First-principles data

Task: estimate the PBEsol result for In2Ir in Fm-3m.
Answer: lowest optical phonon at the zone centre (negative if imaginary) 148.5 cm⁻¹

Q: What does PET-OMAD-S (machine-learned potential) give for Nb4W5 in P-3m1?
A: The lowest optical phonon at the zone centre (negative if imaginary) is 95.93 cm⁻¹.

Q: What does r2SCAN give for Al3Ni in Pmmm?
A: The lowest optical phonon at the zone centre (negative if imaginary) is 153.2 cm⁻¹.

Task: estimate the PBEsol result for YFe2S6 in P-31m.
Answer: lowest optical phonon at the zone centre (negative if imaginary) -72.51 cm⁻¹

Task: estimate the PBEsol result for Co2Ga4Sc in R-3m.
Answer: lowest optical phonon at the zone centre (negative if imaginary) 111.6 cm⁻¹

Q: What does SevenNet-0 (machine-learned potential) give for B4Ca2GaO14Sc3 in R3?
A: The lowest optical phonon at the zone centre (negative if imaginary) is 27.42 cm⁻¹.

Task: estimate the rVV10 result for C16H15 in P-1 (at a pressure of 1.5 GPa).
Answer: lowest optical phonon at the zone centre (negative if imaginary) 59.99 cm⁻¹

Task: estimate the SevenNet-l3i5 (machine-learned potential) result for CuNb5 in P4/mmm.
Answer: lowest optical phonon at the zone centre (negative if imaginary) 70.47 cm⁻¹

Q: What does MACE-MPA-0+D3(BJ) (machine-learned potential) give for N2ScY in C2?
A: The lowest optical phonon at the zone centre (negative if imaginary) is 162.3 cm⁻¹.

Q: What does SevenNet-0 (machine-learned potential) give for Cu3GeO4 in I-42m?
A: The lowest optical phonon at the zone centre (negative if imaginary) is -30.55 cm⁻¹.

Task: estimate the rVV10 result for Mo3Se4 in R-3m (remark: not the ground state).
Answer: lowest optical phonon at the zone centre (negative if imaginary) 41.56 cm⁻¹

Task: estimate the r2SCAN result for B2Ir3Pu in P6/mmm (remark: doubtful).
Answer: lowest optical phonon at the zone centre (negative if imaginary) 81.70 cm⁻¹

Task: estimate the PET-OMat-S+D3(BJ) (machine-learned potential) result for C3H6N8O in P21/c (at a pressure of 1 GPa).
Answer: lowest optical phonon at the zone centre (negative if imaginary) 51.61 cm⁻¹

Task: estimate the PET-OMat-S (machine-learned potential) result for Hg2Pb3SSe4 in R3m.
Answer: lowest optical phonon at the zone centre (negative if imaginary) -44.70 cm⁻¹

Q: What does SevenNet-l3i5 (machine-learned potential) give for MoPd3Si2 in P4/mmm?
A: The lowest optical phonon at the zone centre (negative if imaginary) is -47.08 cm⁻¹.

Task: estimate the HSE06+D3(BJ) result for C2N2O6S2 in C2/c.
Answer: lowest optical phonon at the zone centre (negative if imaginary) 44.36 cm⁻¹

Task: estimate the PET-OMat-S (machine-learned potential) result for Nb7Ni in Im-3m.
Answer: lowest optical phonon at the zone centre (negative if imaginary) 89.18 cm⁻¹

Task: estimate the PBEsol result for LiGaSe2 in P-4m2.
Answer: lowest optical phonon at the zone centre (negative if imaginary) 72.68 cm⁻¹

Task: estimate the rVV10 result for C34H42N6NiS4 in P-1 (at 1 GPa) (remark: doubtful: the cell isn't fully relaxed).
Answer: lowest optical phonon at the zone centre (negative if imaginary) 37.29 cm⁻¹

Task: estimate the MACE-MPA-0 (machine-learned potential) result for L12 Pd3V.
Answer: lowest optical phonon at the zone centre (negative if imaginary) 119.7 cm⁻¹

Q: What does r2SCAN give for Hg3MgSSe3 in P3m1?
A: The lowest optical phonon at the zone centre (negative if imaginary) is 14.18 cm⁻¹.

Task: estimate the PBEsol result for FeLuZn4 in F-43m.
Answer: lowest optical phonon at the zone centre (negative if imaginary) 91.70 cm⁻¹

Task: estimate the PBEsol result for WGa8 in I4/mmm.
Answer: lowest optical phonon at the zone centre (negative if imaginary) -46.08 cm⁻¹

Task: estimate the MACE-MPA-0 (machine-learned potential) result for PbPt2Sn in Fdd2.
Answer: lowest optical phonon at the zone centre (negative if imaginary) 39.69 cm⁻¹

Task: estimate the MACE-MPA-0 (machine-learned potential) result for AlCuIr in Imma.
Answer: lowest optical phonon at the zone centre (negative if imaginary) -92.13 cm⁻¹

Task: estimate the rVV10 result for C2H6N4Se2 in P21/c (at a pressure of 1.5 GPa).
Answer: lowest optical phonon at the zone centre (negative if imaginary) 59.37 cm⁻¹

Task: estimate the PBEsol result for Ge2O7Y2 in P43212.
Answer: lowest optical phonon at the zone centre (negative if imaginary) 63.62 cm⁻¹, mean electronic relative permittivity 3.798, long-wavelength refractive index (mean over directions) 1.949 and birefringence (extraordinary less ordinary index) -0.012
Experimentally, it has a refractive index of 1.84.

Task: estimate the PBEsol result for RhS2Tl in R3m.
Answer: lowest optical phonon at the zone centre (negative if imaginary) 39.64 cm⁻¹

Task: estimate the rVV10 result for C4H5BrN2O in P-1 (at 1 GPa).
Answer: lowest optical phonon at the zone centre (negative if imaginary) 40.04 cm⁻¹

Task: estimate the PET-OMat-S (machine-learned potential) result for GeSiSn2V12 in Fm-3.
Answer: lowest optical phonon at the zone centre (negative if imaginary) 112.3 cm⁻¹

Q: What does EAM (force field) give for Pt5Al in P4/mmm?
A: The lowest optical phonon at the zone centre (negative if imaginary) is 45.80 cm⁻¹.

Task: estimate the PBEsol result for Pb3S2Se in C2/c.
Answer: lowest optical phonon at the zone centre (negative if imaginary) 38.94 cm⁻¹